Calculated properties

Formula, Symmetry, Theory, Remark, "Energy of mixing ΔE_mix (reference states: InGa₄AlN₆ and InGa₄AlAs₆, both in space group P3) [meV atom⁻¹]"
InGa₄AlAs₃N₃, "P1, triclinic", SCAN+rVV10, doubtful: it includes the strain energy of another functional's geometry, 205.7